Calculated properties

Calculations on SiS2-type beryllium chloride with SevenNet-0+D3(BJ) (machine-learned potential) yield a bulk modulus B_0 of 10 GPa.
Calculations on CeYCu2Zn2P4 (space group Pc, #7) (superlattice, 2/2 stacking) with PET-OMat-S (machine-learned potential) yield a bulk modulus B_0 of 84 GPa.
With MACE-MPA-0 (machine-learned potential), we obtain for Mn6ZnHgCN (space group P4mm, #99) (superlattice, 1/1 stacking) a bulk modulus B_0 of 134 GPa.
With PET-MAD-S 1.6 (machine-learned potential), we obtain for Cd3ZnS2TeSe (space group Pm, #6) (superlattice, 1/1 stacking) a bulk modulus B_0 of 53 GPa.
With DFT (PBEsol), we obtain for Sc2TaNbRu4 (space group P4/nmm, #129) (superlattice, 2/2 stacking) a bulk modulus B_0 of 219 GPa.
Calculations on CrFeC2 (space group P-6m2, #187) with PET-OMat-S (machine-learned potential) yield a bulk modulus B_0 of 247 GPa.
With PET-MAD-S 1.6 (machine-learned potential), we obtain for Li2Al3Ag3 (space group Pmmm, #47) (superlattice, 1/1 stacking) a bulk modulus B_0 of 71 GPa.
Calculations on SnSiO4 (space group F-43m, #216) with DFT (PBEsol) yield a bulk modulus B_0 of 109 GPa.
Calculations on Y2TaNbO8 (space group P2, #3) (superlattice, 1/1 stacking) with MACE-MPA-0 (machine-learned potential) yield a bulk modulus B_0 of 138 GPa.
Calculations on SnPbGeSi (space group P-4m2, #115) (superlattice, 2/2 stacking) with SevenNet-0 (machine-learned potential) yield a bulk modulus B_0 of 51 GPa.
With PET-OMAD-S (machine-learned potential), we obtain for Zr2MoWGe4Si4 (space group Pmc21) (2 + 2 superlattice) a bulk modulus B_0 of 151 GPa.
With DFT (PBEsol), we obtain for CdHgZn2S2Se2 (space group P3m1, #156) (superlattice, 1/1 stacking) a bulk modulus B_0 of 62 GPa.